## SrZnSbI in R-3m
r²SCAN+rVV10 results
principal EFG component Vzz at the Sr site: -0.25 ×10²¹ V/m²
asymmetry parameter of the electric field gradient at Sr: 0.00
unsigned quadrupole coupling constant (QCC) of Sr: 1.85 MHz
highest-frequency Sr NQR line: 0.308 MHz
principal EFG component Vzz at the Zn site: 0.72 ×10²¹ V/m²
asymmetry parameter of the electric field gradient at Zn: 0.00

## Rh2Ba6PBr3 in C2/m
r²SCAN+rVV10 results
principal EFG component Vzz at the Rh site: -0.48 ×10²¹ V/m²
asymmetry parameter of the electric field gradient at Rh: 0.01
principal EFG component Vzz at the P site: 1.84 ×10²¹ V/m²
asymmetry parameter of the electric field gradient at P: 0.01

## La4PCl5 in C2/m
r²SCAN+rVV10 results
principal EFG component Vzz at the P site: 0.80 ×10²¹ V/m²
asymmetry parameter of the electric field gradient at P: 0.51

## Sc3Zr3MnAs2 in P-62m
r2SCAN results
principal EFG component Vzz at the As site: 1.56 ×10²¹ V/m²
asymmetry parameter of the electric field gradient at As: 0.49
unsigned quadrupole coupling constant (QCC) of As: 11.8 MHz
highest-frequency As NQR line: 6.10 MHz

## TlCo2Br6 in C2/c
r²SCAN+U+rVV10 results
principal EFG component Vzz at the Tl site: -7.25 ×10²¹ V/m²
asymmetry parameter of the electric field gradient at Tl: 0.08
principal EFG component Vzz at the Co site: 0.55 ×10²¹ V/m²
asymmetry parameter of the electric field gradient at Co: 0.58
unsigned quadrupole coupling constant (QCC) of Co: 5.55 MHz
highest-frequency Co NQR line: 1.15 MHz

## ZrCaSiO5 in C2/c
r2SCAN results
principal EFG component Vzz at the Ca site: 6.36 ×10²¹ V/m²
asymmetry parameter of the electric field gradient at Ca: 0.86
unsigned quadrupole coupling constant (QCC) of Ca: 6.27 MHz
highest-frequency Ca NQR line: 1.24 MHz
principal EFG component Vzz at the Zr site: -15.0 ×10²¹ V/m²
asymmetry parameter of the electric field gradient at Zr: 0.25

## CuCo4S8 in F-43m
r2SCAN results
principal EFG component Vzz at the Cu site: 0.00 ×10²¹ V/m²
principal EFG component Vzz at the Co site: -1.63 ×10²¹ V/m²
asymmetry parameter of the electric field gradient at Co: 0.00
unsigned quadrupole coupling constant (QCC) of Co: 16.5 MHz
highest-frequency Co NQR line: 3.55 MHz

## SrLiCsCl4 in P21/m
r²SCAN+rVV10 results
principal EFG component Vzz at the Cs site: -5.35 ×10²¹ V/m²
asymmetry parameter of the electric field gradient at Cs: 0.78
unsigned quadrupole coupling constant (QCC) of Cs: 0.443 MHz
highest-frequency Cs NQR line: 0.089 MHz
principal EFG component Vzz at the Li site: -0.036 ×10²¹ V/m²
asymmetry parameter of the electric field gradient at Li: 0.22

## C5H3N3OS in C2/c
r²SCAN+rVV10 results
principal EFG component Vzz at the O site: -14.5 ×10²¹ V/m²
asymmetry parameter of the electric field gradient at O: 0.10
unsigned quadrupole coupling constant (QCC) of O: 8.95 MHz
highest-frequency O NQR line: 2.68 MHz
principal EFG component Vzz at the S site: 16.0 ×10²¹ V/m²
asymmetry parameter of the electric field gradient at S: 0.41

## SnZrAg2 in P4/mmm
r2SCAN results
principal EFG component Vzz at the Sn site: 27.1 ×10²¹ V/m²
asymmetry parameter of the electric field gradient at Sn: 0.00

## Ca2Rh3In in R-3m
r2SCAN results
principal EFG component Vzz at the Ca site: -0.22 ×10²¹ V/m²
asymmetry parameter of the electric field gradient at Ca: 0.00
unsigned quadrupole coupling constant (QCC) of Ca: 0.214 MHz
highest-frequency Ca NQR line: 0.046 MHz
principal EFG component Vzz at the Rh site: -6.81 ×10²¹ V/m²
asymmetry parameter of the electric field gradient at Rh: 0.03

## Pd2LiO4 in Imma
r2SCAN results
principal EFG component Vzz at the Li site: 0.06 ×10²¹ V/m²
asymmetry parameter of the electric field gradient at Li: 0.16
unsigned quadrupole coupling constant (QCC) of Li: 0.058 MHz
highest-frequency Li NQR line: 0.029 MHz

## La2NiAu in Pmn21
r2SCAN results
principal EFG component Vzz at the Ni site: 3.26 ×10²¹ V/m²
asymmetry parameter of the electric field gradient at Ni: 0.87
unsigned quadrupole coupling constant (QCC) of Ni: 12.8 MHz
highest-frequency Ni NQR line: 7.14 MHz

## SnYLa2C in P4/mmm
r2SCAN results
principal EFG component Vzz at the La site: -33.9 ×10²¹ V/m²
asymmetry parameter of the electric field gradient at La: 0.02
unsigned quadrupole coupling constant (QCC) of La: 169 MHz
highest-frequency La NQR line: 36.2 MHz
principal EFG component Vzz at the Y site: -26.0 ×10²¹ V/m²
asymmetry parameter of the electric field gradient at Y: 0.00

## GaZn2Zr in P4/mmm
r2SCAN results
principal EFG component Vzz at the Zr site: 0.53 ×10²¹ V/m²
asymmetry parameter of the electric field gradient at Zr: 0.00
unsigned quadrupole coupling constant (QCC) of Zr: 2.24 MHz
highest-frequency Zr NQR line: 0.671 MHz
principal EFG component Vzz at the Zn site: 4.87 ×10²¹ V/m²
asymmetry parameter of the electric field gradient at Zn: 0.19

## Y2BiWO8 in Cmmm
r2SCAN results
principal EFG component Vzz at the W site: 19.9 ×10²¹ V/m²
asymmetry parameter of the electric field gradient at W: 0.42

## MnSrAsF in P4/nmm
r2SCAN results
principal EFG component Vzz at the Sr site: 1.29 ×10²¹ V/m²
asymmetry parameter of the electric field gradient at Sr: 0.00
unsigned quadrupole coupling constant (QCC) of Sr: 9.52 MHz
highest-frequency Sr NQR line: 1.59 MHz
principal EFG component Vzz at the Mn site: 1.90 ×10²¹ V/m²
asymmetry parameter of the electric field gradient at Mn: 0.00

## GaZnCa2 in Amm2
r2SCAN results
principal EFG component Vzz at the Zn site: 7.00 ×10²¹ V/m²
asymmetry parameter of the electric field gradient at Zn: 0.58
unsigned quadrupole coupling constant (QCC) of Zn: 20.7 MHz
highest-frequency Zn NQR line: 5.86 MHz
principal EFG component Vzz at the Ga site: 8.28 ×10²¹ V/m²
asymmetry parameter of the electric field gradient at Ga: 0.65

## EuNa2P4O12 in P4/nbm
r2SCAN results
principal EFG component Vzz at the Na site: 1.72 ×10²¹ V/m²
asymmetry parameter of the electric field gradient at Na: 0.80
unsigned quadrupole coupling constant (QCC) of Na: 4.33 MHz
highest-frequency Na NQR line: 2.38 MHz
principal EFG component Vzz at the Eu site: 4.21 ×10²¹ V/m²
asymmetry parameter of the electric field gradient at Eu: 0.00

## BaFe2P2 in I4/mmm
r2SCAN results
principal EFG component Vzz at the P site: 0.31 ×10²¹ V/m²
asymmetry parameter of the electric field gradient at P: 0.66

## Ni6CoV in Amm2
r2SCAN results
principal EFG component Vzz at the V site: -1.46 ×10²¹ V/m²
asymmetry parameter of the electric field gradient at V: 0.35
unsigned quadrupole coupling constant (QCC) of V: 1.83 MHz
highest-frequency V NQR line: 0.387 MHz
principal EFG component Vzz at the Co site: 0.75 ×10²¹ V/m²
asymmetry parameter of the electric field gradient at Co: 0.58

## Ga5IrSc in P4/mmm
r2SCAN results
principal EFG component Vzz at the Sc site: -1.00 ×10²¹ V/m²
asymmetry parameter of the electric field gradient at Sc: 0.00
unsigned quadrupole coupling constant (QCC) of Sc: 5.30 MHz
highest-frequency Sc NQR line: 1.14 MHz

## ordered Hf0.25Zr0.75N in R-3m
r2SCAN results
principal EFG component Vzz at the Hf site: 1.96 ×10²¹ V/m²
asymmetry parameter of the electric field gradient at Hf: 0.00
unsigned quadrupole coupling constant (QCC) of Hf: 160 MHz
highest-frequency Hf NQR line: 34.3 MHz

## AlCr4C2P in P-6m2
r2SCAN results
principal EFG component Vzz at the P site: -4.95 ×10²¹ V/m²
asymmetry parameter of the electric field gradient at P: 0.25